## Bi2ZrCa (R-3m), uniaxial strain ε = +1.2% along [1-100]
PET-OMat-S (machine-learned potential) results
remark: without LO-TO splitting
maximum zone-center phonon frequency (no LO-TO splitting): 172 cm^-1

## Al2GaBAs4 (P3m1)
r2SCAN results
remark: without LO-TO splitting
maximum zone-center phonon frequency (no LO-TO splitting): 624 cm^-1

## sodium hexachlorotitanate(IV) (P-3m1)
PBEsol results
remark: without LO-TO splitting
maximum zone-center phonon frequency (no LO-TO splitting): 350 cm^-1

## ordered Mg0.2Cd0.8S (R3m), -2.4% biaxial strain parallel to (11-20)
PBEsol results
remark: without LO-TO splitting
maximum zone-center phonon frequency (no LO-TO splitting): 375 cm^-1

## CuNiCo (I4mm)
r2SCAN results
remark: without LO-TO splitting
maximum zone-center phonon frequency (no LO-TO splitting): 266 cm^-1

## Al5N4 (R-3m)
rVV10 results
remark: without LO-TO splitting
maximum zone-center phonon frequency (no LO-TO splitting): 782 cm^-1

## BiCa (P63/mmc), biaxially strained by +1.6% in the (0001) plane, cell otherwise fixed
PET-OMat-S (machine-learned potential) results
remark: without LO-TO splitting
maximum zone-center phonon frequency (no LO-TO splitting): 169 cm^-1

## In2CuAgNi2 (P3m1), -1% biaxial strain parallel to (11-20)
PBEsol results
remark: without LO-TO splitting
maximum zone-center phonon frequency (no LO-TO splitting): 220 cm^-1

## Rh5Ta3 (Cmmm)
MACE-MPA-0 (machine-learned potential) results
remark: without LO-TO splitting
maximum zone-center phonon frequency (no LO-TO splitting): 199 cm^-1

## B2 CuPd (Pm-3m), 12 GPa
PET-OMAD-S (machine-learned potential) results
remark: without LO-TO splitting
maximum zone-center phonon frequency (no LO-TO splitting): 254 cm^-1

## ordered Cd0.8Mg0.2S0.8Se0.2 (R3m)
PET-OMat-S (machine-learned potential) results
remark: without LO-TO splitting
maximum zone-center phonon frequency (no LO-TO splitting): 349 cm^-1

## Al2InNAs2 (P3m1)
PET-OMAD-S (machine-learned potential) results
remark: without LO-TO splitting
maximum zone-center phonon frequency (no LO-TO splitting): 664 cm^-1

## Co3Mo (P63/mmc), lattice fixed to that of MoRh3
HSE06 results
remark: doubtful; without LO-TO splitting
maximum zone-center phonon frequency (no LO-TO splitting): 274 cm^-1

## MoBa3S6 (C2/m)
PBEsol results
remark: without LO-TO splitting
maximum zone-center phonon frequency (no LO-TO splitting): 390 cm^-1

## MgYNS (P4/mmm)
r2SCAN results
remark: without LO-TO splitting
maximum zone-center phonon frequency (no LO-TO splitting): 376 cm^-1

## diiron triselenide (R-3c)
r2SCAN results
remark: without LO-TO splitting
maximum zone-center phonon frequency (no LO-TO splitting): 300 cm^-1